DFT results

CCSD(T)//ωB97X-D3(BJ) predicts that the gas-phase dissociative ionization e⁻ + Pt(OH) → Pt + OH⁺ + 2 e⁻ (remark: not checked against measurements; a ground state's spin is unsure) has a thermochemical onset at 0 K of 16.00 eV. r²SCAN-D4//ωB97X-D3(BJ) gives the gas-phase DI channel e⁻ + SiI₃ → 2e⁻ + SiI₂⁺ + I (remark: not checked against measurements) a thermochemical onset at 0 K of 10.27 eV. r²SCAN-D4//ωB97X-D3(BJ) gives the SiF₂Cl + H⁺ + 2e⁻ channel in the electron ionization of gas-phase SiHF₂Cl (remark: not checked against measurements) a thermochemical onset at 0 K of 17.52 eV. B2GP-PLYP-D3(BJ)//ωB97X-D3(BJ) predicts that the gas-phase dissociative electron attachment e⁻ + BH3(OMe2) → BH2(OMe2) + H⁻ (remark: not checked against measurements) has a thermochemical onset at 0 K of 3.77 eV. PBE0-D3(BJ)//ωB97X-D3(BJ) gives the gas-phase dissociative electron attachment e⁻ + InCl2(OMe) → InCl(OMe)⁻ + Cl (remark: not checked against measurements) a thermochemical onset at 0 K of 0.75 eV. ωB97M-V//ωB97X-D3(BJ) predicts that the gas-phase dissociative ionization e⁻ + AlMe3(SMe2) → AlMe3 + Me2S⁺ + 2 e⁻ (remark: not checked against measurements) has a thermochemical onset at 0 K of 9.27 eV. PBE0-D3(BJ)//ωB97X-D3(BJ) predicts that the gas-phase dissociative ionization e⁻ + BH(NH2)2 → BH(NH2) + NH2⁺ + 2 e⁻ (remark: not checked against measurements) has a thermochemical onset at 0 K of 16.48 eV. r²SCAN-D4//ωB97X-D3(BJ) gives the gas-phase ion-pair formation e⁻ + YH(OEt)2 → Y(OEt)2⁺ + H⁻ + e⁻ (remark: not checked against measurements) a thermochemical onset at 0 K of 7.46 eV. r²SCAN-D4//ωB97X-D3(BJ) gives the reaction RuCl₃(NH₂)(g) + e⁻ → RuCl₃⁻(g) + NH₂⁺(g) + e⁻ (remark: not checked against measurements) a thermochemical onset at 0 K of 10.09 eV. ωB97M-V//ωB97X-D3(BJ) gives the gas-phase dissociative electron attachment e⁻ + InH3(OMe2) → InH2(OMe2)⁻ (as loosely held pieces) + H (remark: not checked against measurements) a thermochemical onset at 0 K of 2.05 eV. CCSD(T)//ωB97X-D3(BJ) predicts that the gas-phase dissociative ionization e⁻ + SiMe3Et → SiMe2Et + CH3⁺ + 2 e⁻ (remark: not checked against measurements) has a thermochemical onset at 0 K of 13.74 eV. r²SCAN-D4//ωB97X-D3(BJ) predicts that the gas-phase dissociative electron attachment e⁻ + TaI5 → TaI4 + I⁻ (remark: not checked against measurements) has a thermochemical onset at 0 K of -1.02 eV.